{"formula": "Hf1 Ir3 Y2", "sg": "P4/mmm, #123", "xc": "OFR2", "remark": "doubtful", "average DOS within approximately ±0.4 eV of the Fermi level [states/eV per atom]": 0.446}
{"formula": "Ga1 Mg3", "sg": "P-6m2, #187", "xc": "PBEsol+D3(BJ)", "remark": "doubtful", "average DOS within approximately ±0.4 eV of the Fermi level [states/eV per atom]": 0.419}
{"formula": "Co3 Ni2 Si9 Zn1", "sg": "C2/m, #12", "case": "close pair", "xc": "r2SCAN+rVV10", "average DOS within approximately ±0.4 eV of the Fermi level [states/eV per atom]": 0.308}
{"formula": "As3 In8 N5", "sg": "P3m1, #156", "case": "neutral V_In (site 7 of 8), 48-atom cell", "xc": "v2-sregTM", "remark": "doubtful", "average DOS within approximately ±0.4 eV of the Fermi level [states/eV per atom]": 0.180}
{"formula": "L10 NbIr", "case": "Al_Nb, 25% Al", "xc": "r2SCAN meta-GGA", "average DOS within approximately ±0.4 eV of the Fermi level [states/eV per atom]": 0.634}
{"formula": "PtPd3Bi8", "sg": "R-3", "case": "Cd substituting for Bi (next to 1 Bi and 3 Pd), 1 in 16", "xc": "HSE06 hybrid DFT", "average DOS within approximately ±0.4 eV of the Fermi level [states/eV per atom]": 0.375}
{"formula": "Al2 C4 Ti3 W3", "sg": "P3m1, #156", "xc": "r2SCAN+SOC", "average DOS within approximately ±0.4 eV of the Fermi level [states/eV per atom]": 0.446}
{"formula": "B1 Pt2", "sg": "P63/mmc, #194", "xc": "AM05", "average DOS within approximately ±0.4 eV of the Fermi level [states/eV per atom]": 0.497}
{"formula": "In3 S4", "sg": "I41/amd, #141", "case": "Zr_In (6-fold site), 1 in 12", "xc": "GGA-PBEsol", "average DOS within approximately ±0.4 eV of the Fermi level [states/eV per atom]": 0.390}
{"formula": "Rh3 V1", "sg": "Pm-3m, #221", "xc": "HISS", "average DOS within approximately ±0.4 eV of the Fermi level [states/eV per atom]": 0.373}
{"formula": "V4MoAl", "sg": "P4/mmm", "case": "Tl substituting for Al, 1 in 4", "xc": "rMS-RPBEl", "average DOS within approximately ±0.4 eV of the Fermi level [states/eV per atom]": 0.950}
{"formula": "L12 TiPd3", "sg": "Pm-3m, #221", "case": "Pt_Ti, 1 in 8", "xc": "HSE12", "remark": "doubtful: the average over energy may be far from the value at the Fermi level itself, and can even change the other way", "average DOS within approximately ±0.4 eV of the Fermi level [states/eV per atom]": 0.198}
{"formula": "Ag3 Al1 Ca2 Sn4", "sg": "C222, #21", "case": "Pb_Sn (site 3 of 3), 1 in 12", "xc": "r2SCAN+SOC", "average DOS within approximately ±0.4 eV of the Fermi level [states/eV per atom]": 0.209}
{"formula": "Ga1 Ge1 Mn1", "sg": "P4/nmm, #129", "xc": "HSE06 hybrid DFT", "average DOS within approximately ±0.4 eV of the Fermi level [states/eV per atom]": 0.248, "spin polarisation near the Fermi level [%]": -5.90, "maximum site-projected spin moment [Bohr magnetons]": 4.013, "experimental value": "ordered moment 1.66 μB (Cu2Sb type, for Mn, M(I) site)"}
{"formula": "S1 Sn1 Te1", "sg": "Imma, #74", "case": "neutral V_Sn (6-fold site), 36-atom cell", "xc": "HSE06 hybrid DFT", "average DOS within approximately ±0.4 eV of the Fermi level [states/eV per atom]": 0.078}
{"formula": "In2 Pd3 S2", "sg": "R-3m, #166", "case": "O_S, 1 in 8", "xc": "HSE06 hybrid DFT", "average DOS within approximately ±0.4 eV of the Fermi level [states/eV per atom]": 0.314}
{"formula": "Pt7Ag", "sg": "Fm-3m", "case": "neutral Pt vacancy (next to 12 Pt), 32-atom cell", "xc": "HISS", "average DOS within approximately ±0.4 eV of the Fermi level [states/eV per atom]": 0.732}
{"formula": "L21 TiCu2Al", "xc": "DFT-LDA", "average DOS within approximately ±0.4 eV of the Fermi level [states/eV per atom]": 0.472}
{"formula": "Co1 Fe2 Ge8 Ni1", "sg": "Immm, #71", "xc": "vdW-DF2", "average DOS within approximately ±0.4 eV of the Fermi level [states/eV per atom]": 0.386, "spin polarisation near the Fermi level [%]": 26.01, "maximum site-projected spin moment [Bohr magnetons]": 0.631}
{"formula": "Al1 C3 Hf2 Ta1", "sg": "R3m, #160", "xc": "r2SCAN+SOC", "average DOS within approximately ±0.4 eV of the Fermi level [states/eV per atom]": 0.308}
{"formula": "Ir1 Ni3 Si4", "sg": "R3, #146", "case": "neutral V_Si (next to 2 Ir, 5 Ni and 6 Si), 32-atom cell", "xc": "r2SCAN meta-GGA", "average DOS within approximately ±0.4 eV of the Fermi level [states/eV per atom]": 0.313}
{"formula": "Mg4 Pt1 Si2", "sg": "R-3m, #166", "xc": "MS-B86bl", "average DOS within approximately ±0.4 eV of the Fermi level [states/eV per atom]": 0.340}
{"formula": "Co1 Sn2 Zr6", "sg": "P-62m, #189", "case": "neutral V_Sn, 27-atom cell", "xc": "r2SCAN meta-GGA", "average DOS within approximately ±0.4 eV of the Fermi level [states/eV per atom]": 0.982}
{"formula": "Ba2 Ir3 O9", "sg": "I23, #197", "xc": "AM05", "average DOS within approximately ±0.4 eV of the Fermi level [states/eV per atom]": 0.549}
{"formula": "Al3N2As", "sg": "P3m1", "xc": "GGA-PBEsol", "average DOS within approximately ±0.4 eV of the Fermi level [states/eV per atom]": 0.171}
{"formula": "Fe1 Ni1 Pt2", "sg": "P4/mmm, #123", "xc": "HSE06 hybrid DFT", "average DOS within approximately ±0.4 eV of the Fermi level [states/eV per atom]": 0.302, "spin polarisation near the Fermi level [%]": -42.75, "maximum site-projected spin moment [Bohr magnetons]": 3.750}
{"formula": "Co8 Sc3 Zr1", "sg": "R3m, #160", "case": "Hf_Sc (next to 12 Co, 1 Sc and 3 Zr), 1 in 9", "xc": "GGA-PBEsol", "average DOS within approximately ±0.4 eV of the Fermi level [states/eV per atom]": 1.275}
{"formula": "Ni3Sn-type Ni3In", "case": "Al_In, 1 in 6", "xc": "GGA-PBEsol", "average DOS within approximately ±0.4 eV of the Fermi level [states/eV per atom]": 1.149, "spin polarisation near the Fermi level [%]": -18.46, "maximum site-projected spin moment [Bohr magnetons]": 0.181}
{"formula": "FeSn2", "sg": "I4/mcm", "case": "Re substituting for Sn, 1 in 16", "xc": "TASK", "remark": "not the ground state", "average DOS within approximately ±0.4 eV of the Fermi level [states/eV per atom]": 0.524, "spin polarisation near the Fermi level [%]": -33.58, "net spin magnetisation per cell [Bohr magnetons]": 18.84, "maximum site-projected spin moment [Bohr magnetons]": 2.557}
{"formula": "Al5 W1", "sg": "P6322, #182", "case": "Ir_W, 1 in 8", "xc": "r2SCAN-L", "average DOS within approximately ±0.4 eV of the Fermi level [states/eV per atom]": 0.227}
{"formula": "Mg6CrMnO8", "sg": "P4/mmm", "case": "neutral O vacancy (next to 4 Mg and 2 Mn), 32-atom cell", "xc": "HSE06 hybrid DFT", "average DOS within approximately ±0.4 eV of the Fermi level [states/eV per atom]": 0.048, "spin polarisation near the Fermi level [%]": -54.00, "net spin magnetisation per cell [Bohr magnetons]": 17.7, "maximum site-projected spin moment [Bohr magnetons]": 4.322}
{"formula": "ordered LaPd2Sb1.5As0.5", "sg": "P-4m2, #115", "case": "neutral V_Pd (site 2 of 3), 30-atom cell", "xc": "r2SCAN meta-GGA", "average DOS within approximately ±0.4 eV of the Fermi level [states/eV per atom]": 0.392}